TiCo2Pt [P4/mmm]
functional: r2SCAN
shortest Co–Co distance: 2.61 Å
NN Ti–Pt separation: 2.61 Å

Br5KPu2 [Immm]
functional: HSE06
theoretical bandgap energy: 0.75 eV

BaHgF4 [C2/c]
functional: r2SCAN
m*_DOS (electrons): 0.67 m0
effective density of states in the conduction band at room temperature: 1.4e+19 per cm³
energy separation to the next conduction band: 1.77 eV
hole mass: 5.5 m0
hole DOS effective mass: 8.3 m0
valence band effective density of states Nv at room temperature: 6e+20 per cm³

Hf2Mg3 [R-3m]
functional: r2SCAN
interband part of Im ε(ω) at a photon energy of 3 eV: 9.7
interband part of Im ε(ω) at a photon energy of 5 eV: 2.9

Au2Ge4La3Rh2 [Immm]
functional: r2SCAN
lightness (L*): 73
a*: 1
b*: 0.00
CIE 1976 a,b chroma: 1

C10H6CaN4O4 [I4_1/amd]
functional: r2SCAN+rVV10
main component Vzz of the EFG tensor at Ca: 2.81 ×10²¹ V/m²
EFG asymmetry parameter η at the Ca site: 0.00
unsigned quadrupole coupling constant (QCC) of Ca: 2.77 MHz
frequency of the uppermost Ca NQR line: 0.594 MHz
main component Vzz of the EFG tensor at O: -13.3 ×10²¹ V/m²
EFG asymmetry parameter η at the O site: 0.41

Co2Si3Y3 [Cmcm]
functional: r2SCAN
main component Vzz of the EFG tensor at Co: -5.04 ×10²¹ V/m²
EFG asymmetry parameter η at the Co site: 0.95
unsigned quadrupole coupling constant (QCC) of Co: 51.1 MHz
frequency of the uppermost Co NQR line: 9.89 MHz

HfMnP [Pnma]
functional: r2SCAN
abs(m_spin) on Hf (SOC): 0.15 μB
abs(m_spin) on Mn (SOC): 2.35 μB
total spin magnetic moment with spin-orbit coupling: 2.07 μB per formula unit

Ga5MgPd [P4/mmm]
functional: r2SCAN
lightness (L*): 88
a*: 5
b*: -1
CIE 1976 a,b chroma: 5

Sr2Pt4InGe3 [P-4m2]
functional: r2SCAN
width of the hyperbolic region: 0.00 eV
average interband dielectric loss factor ε″ over the 800–2500 nm band: 38

Cu2CoF6 [C2/m]
functional: r2SCAN+U
bulk modulus: 67 GPa

Ag2Cl6LiMn [P1]
functional: r2SCAN+U
formation energy relative to the convex hull: 42 meV per atom
mass density: 3.50 g/cc

cryolite-type F6MnNa3
functional: r2SCAN+U
main component Vzz of the EFG tensor at Mn: -9.46 ×10²¹ V/m²
EFG asymmetry parameter η at the Mn site: 0.28
unsigned quadrupole coupling constant (QCC) of Mn: 75.5 MHz
frequency of the uppermost Mn NQR line: 22.3 MHz

Ba2CrO6Pu [Fm-3m]
functional: r2SCAN+U shifted to the HSE06 gap
direct-transition absorption coefficient α(589 nm): 0.00 per μm
ideal solar cell efficiency for a 0.5 μm thick absorber with direct absorption only: 2.2 %

ordered SrAg2Ga1.5Al0.5 [P-4m2]
functional: r2SCAN
bulk modulus: 62 GPa

MgY6Zn5 [Immm]
functional: r2SCAN
optical reflectivity R at 450 nm: 50 %
optical reflectivity R at 550 nm: 49 %
optical reflectivity R at 633 nm: 51 %
optical reflectivity R at 650 nm: 51 %

Bi2CmO4Br [P4/mmm]
functional: r2SCAN
average QTAIM atomic volume of Bi: 20.5 Å³
Bader basin volume averaged over Cm sites: 16.5 Å³
average QTAIM atomic volume of O: 13.4 Å³
average QTAIM atomic volume of Br: 33.5 Å³

Br8Ca3V [R-3m]
functional: r2SCAN+U+rVV10
electron effective mass: 2.30 m0

CN5Zr6 [C2/m]
functional: r2SCAN
interband part of Im ε(ω) at a photon energy of 3 eV: 1.3
interband part of Im ε(ω) at a photon energy of 5 eV: 6.8

Cl8Fe2Li3 [C2/m]
functional: r2SCAN
asymptotic Curie temperature: 1.1 K

La2WC2 [P42/mnm]
functional: r2SCAN
remark: metallic, and in good metals electrons carry most of the heat
B/G ratio: 1.93
longitudinal wave velocity: 4.82 km/s
sound velocity vT (shear mode): 2.67 km/s
average sound velocity: 2.97 km/s
θD: 337 K
κph,min: 0.82 W m-1 K-1

BeTe2Zn [P-4m2]
functional: r2SCAN+rVV10
m*_DOS (electrons): 0.32 m0
effective density of states in the conduction band at room temperature: 4.5e+18 per cm³
energy separation to the next conduction band: 0.29 eV
hole mass: 0.41 m0
hole DOS effective mass: 0.92 m0
valence band effective density of states Nv at room temperature: 2.2e+19 per cm³

Nb3S6Sn [P6_322]
functional: r2SCAN
width of the hyperbolic region: 0.41 eV
average interband dielectric loss factor ε″ over the 800–2500 nm band: 2.2

Pt [R-3m]
functional: r2SCAN
electronic density of states at the Fermi level N(EF): 1.67 per eV per atom

Ba9CN10Nb2O [P-1]
functional: r2SCAN
B/G ratio: 2.32
longitudinal wave velocity: 4.13 km/s
sound velocity vT (shear mode): 2.16 km/s
average sound velocity: 2.41 km/s
θD: 262 K
κph,min: 0.63 W m-1 K-1

Pd2Y8Zn [C2/m]
functional: r2SCAN
theoretical bandgap energy: 0.00 eV

Li5O6Os [C2/m]
functional: r2SCAN shifted to the HSE06 gap
static index of refraction (electronic only): 2.83
clamped-ion dielectric permittivity ε(∞): 8.02
long-wavelength birefringence: 0.741
Δn(589 nm): 2.214
direct absorption onset at α = 1 μm⁻¹: 1.46 eV
theoretical absorption onset relative to the band gap: 0.09 eV

NH4Sb4F13 [I-4]
functional: HSE06
theoretical lowest direct bandgap: 6.30 eV
theoretical fundamental gap including spin–orbit effects: 6.02 eV
theoretical minimum vertical band gap in the presence of SOC: 6.25 eV

Cu4LaMgSc2 [R-3m]
functional: r2SCAN
electronic density of states at the Fermi level N(EF): 0.65 per eV per atom

RbKSiTe2S [C2/m]
functional: r2SCAN+rVV10
E_f: -0.96 eV per atom

As2BaPdPt [I4/mmm]
functional: r2SCAN
average QTAIM atomic volume of Ba: 23.9 Å³
average QTAIM atomic volume of Pd: 20.6 Å³
average QTAIM atomic volume of Pt: 22.3 Å³
average QTAIM atomic volume of As: 19.4 Å³

Ba3Hf2O7 [I4/mmm]
functional: r2SCAN
theoretical lowest direct bandgap: 4.25 eV
theoretical fundamental gap including spin–orbit effects: 4.15 eV